Computed values

crystal; symmetry; functional; remark; mixing energy relative to Pb4SeTe3 and Pb4SeS3 in the Cmmm structure [meV atom⁻¹]
Pb4SeTeS2; Cmmm; PBEsol; doubtful: the cell and its end members may not have kept one structure; 39.84